HSE06 gives Si on B's site next to a vacancy of N in BN (F-43m) (charge 0, spin 1, about C3v symmetry, nucleus: B with 4 N at 1.55 to 1.57 Å, 4.22 Å from the atom with the most spin, mean of 6 alike) (remark: in a test radical the isotropic part was over 25% off the all-electron value) a smallest-magnitude principal value of the ¹¹B hyperfine tensor of 4.95 MHz, a principal ¹¹B hyperfine coupling constant with the second-largest absolute value of 5.15 MHz, a largest-magnitude principal value of A(¹¹B) of 8.10 MHz and a core polarisation term of the ¹¹B isotropic HFCC of -0.72 MHz.